Relaxed structures from a DFT study of the aqueous cleavage of the Si-O bond of Si(OSiH3)2(O⁻)-OSiH3 (a cluster model of SiO2 in an alkali) by water (helped by H3PO4); 3 further explicit waters

They can include metastable forms and fragments. Learned potentials proposed many of the starting structures.

The reactants' complex (20 H, 12 O, 1 P and 4 Si atoms, charge -1, singlet), relaxed in B3LYP-D4 in a continuum of water:
37
pbc="F F F"
O 1.447 -2.334 1.577
Si 2.163 -1.987 0.168
O 2.721 -0.459 0.094
Si 2.642 1.068 0.7
O 3.45 -2.979 0.05
Si 4.996 -3.101 -0.501
O 1.193 -2.277 -1.1
Si 0.134 -1.731 -2.233
O -4.458 1.925 1.157
O -0.317 0.131 0.209
P -1.399 -0.182 1.335
O -0.958 -1.436 2.033
O -1.27 1.014 2.394
O -2.788 -0.176 0.736
O -1.053 2.261 -1.171
O -3.225 0.662 -1.813
O -2.127 3.282 1.214
H 1.954 1.967 -0.253
H 4.037 1.542 0.876
H 1.96 1.087 2.014
H 5.522 -4.421 -0.083
H 5.019 -3 -1.98
H 5.832 -2.021 0.078
H -1.261 -1.902 -1.771
H 0.337 -2.564 -3.445
H 0.398 -0.317 -2.58
H -4.986 2.013 0.35
H -3.905 1.114 1.015
H -0.528 0.944 -0.347
H 0.522 -1.981 1.754
H -3.071 0.262 -0.92
H -1.846 1.815 -1.552
H -1.406 2.782 -0.417
H -2.995 -0.034 -2.445
H -1.539 1.902 2.028
H -3.074 2.983 1.181
H -2.122 4.149 1.647

The products' complex (20 H, 12 O, 1 P and 4 Si atoms, charge -1, singlet), relaxed in B3LYP-D4 in a continuum of water:
37
pbc="F F F"
O 0.11 -1.162 0.758
Si 1.401 -0.184 0.672
O 2.722 -1.12 0.814
Si 4.176 -1.37 1.546
O 1.432 0.907 1.873
Si 1.694 2.412 2.475
O -2.052 1.699 0.986
Si -2.35 1.486 2.596
O -2.383 -3.583 -2.94
O -0.258 -0.525 -2.542
P -1.778 -0.144 -2.168
O -1.831 1.397 -2.533
O -1.958 -0.342 -0.672
O -2.738 -0.883 -3.05
O 0.178 -3.072 -2.16
O -0.378 2.842 -0.862
O 1.421 0.654 -0.739
H 4.156 -2.695 2.209
H 5.242 -1.345 0.517
H 4.427 -0.309 2.551
H 2.643 3.149 1.606
H 2.262 2.277 3.836
H 0.413 3.152 2.545
H -2.451 2.837 3.193
H -3.626 0.752 2.801
H -1.264 0.731 3.269
H -0.701 -0.897 0.238
H -2.444 -3.946 -3.837
H -2.583 -2.615 -3.036
H -1.28 1.991 -1.929
H -2.064 0.907 0.37
H -0.726 -3.397 -2.412
H 0.235 -3.193 -1.199
H 0.386 2.23 -0.802
H -0.917 2.618 -0.068
H -0.05 -1.509 -2.408
H 0.934 0.248 -1.496

An intermediate (20 H, 12 O, 1 P and 4 Si atoms, charge -1, singlet), relaxed in B3LYP-D4 in a continuum of water:
37
pbc="F F F"
O -0.743 -1.158 1.35
Si -0.076 0.371 1.285
O -0.788 0.905 2.756
Si -0.149 1.319 4.204
O 1.471 0.634 1.812
Si 2.969 0.933 1.203
O -0.852 1.524 0.349
Si -1.37 3.041 0.79
O 1.421 -1.568 -3.655
O -2.23 -1.678 -2.686
P -1.938 -0.116 -2.81
O -0.444 0.14 -2.68
O -2.638 0.535 -1.513
O -2.626 0.374 -4.038
O -1.093 -2.941 -0.693
O 1.628 -2.585 -1.163
O 0.707 -0.188 -0.391
H 0.718 2.522 4.115
H -1.278 1.63 5.118
H 0.642 0.212 4.801
H 3.81 1.39 2.334
H 2.92 1.997 0.171
H 3.57 -0.291 0.62
H -0.345 3.718 1.616
H -1.567 3.789 -0.473
H -2.655 2.979 1.523
H -1.273 -1.305 2.148
H 1.011 -2.165 -4.3
H 0.699 -0.943 -3.385
H 0.22 -0.016 -1.264
H -1.994 0.851 -0.836
H -1.066 -2.309 0.065
H -0.143 -3.044 -0.913
H 2.475 -2.999 -0.941
H 1.677 -2.318 -2.119
H -1.775 -2.146 -1.911
H 1.107 -1.092 -0.488

An intermediate (20 H, 12 O, 1 P and 4 Si atoms, charge -1, singlet), relaxed in B3LYP-D4 in a continuum of water:
37
pbc="F F F"
O -0.792 -1.008 1.498
Si -0.094 0.479 1.09
O -0.043 1.792 2.13
Si 1.13 2.407 3.104
O 1.463 -0.089 1.628
Si 2.057 -1.31 2.522
O -1.704 1.072 0.53
Si -2.417 2.506 0.917
O 1.418 -0.502 -3.967
O -1.538 -2.051 -2.542
P -2.129 -0.593 -2.569
O -0.922 0.425 -2.602
O -2.865 -0.368 -1.2
O -3.01 -0.431 -3.747
O 0.053 -2.69 -0.62
O 2.241 -1.21 -1.458
O 0.467 0.656 -0.497
H 2.346 2.776 2.338
H 0.565 3.634 3.718
H 1.503 1.469 4.191
H 1.323 -1.488 3.804
H 3.475 -1.006 2.847
H 2.024 -2.608 1.797
H -1.582 3.68 0.564
H -3.662 2.572 0.105
H -2.807 2.591 2.346
H -1.755 -1.027 1.399
H 1.191 -1.251 -4.539
H 0.557 -0.163 -3.645
H -0.381 0.54 -1.725
H -2.4 0.229 -0.496
H -0.244 -2.205 0.182
H 0.906 -2.265 -0.871
H 3.188 -1.39 -1.369
H 2.076 -1.023 -2.416
H -0.918 -2.289 -1.76
H 1.28 0.137 -0.689

An intermediate (20 H, 12 O, 1 P and 4 Si atoms, charge -1, singlet), relaxed in B3LYP-D4 in a continuum of water:
37
pbc="F F F"
O 0.516 -1.135 0.309
Si 1.051 0.421 0.482
O 1.139 1.091 1.995
Si 2.351 1.307 3.091
O 2.712 0.034 0.358
Si 3.582 -1.34 0.204
O -0.834 0.981 0.622
Si -1.497 1.784 1.94
O -1.763 -2.152 1.275
O -1.362 -0.165 -3.585
P -1.965 1.057 -2.756
O -0.788 2.127 -2.608
O -2.311 0.556 -1.355
O -3.057 1.67 -3.562
O 0.172 -1.891 -2.307
O -3.411 -1.838 -0.861
O 1.065 1.434 -0.857
H 3.389 2.226 2.565
H 1.729 1.909 4.293
H 2.977 0.015 3.459
H 3.331 -2.288 1.32
H 5.02 -0.972 0.216
H 3.286 -2.036 -1.077
H -1.436 0.948 3.156
H -0.849 3.094 2.154
H -2.916 1.997 1.566
H -0.368 -1.405 0.677
H -2.419 -2.078 0.535
H -2.17 -1.691 2.024
H -0.088 1.874 -1.937
H -1.448 0.802 -0.203
H 0.333 -1.641 -1.364
H 1.054 -1.943 -2.706
H -3.153 -2.448 -1.568
H -3.035 -0.958 -1.128
H -0.764 -0.789 -3.068
H 1.926 1.437 -1.302
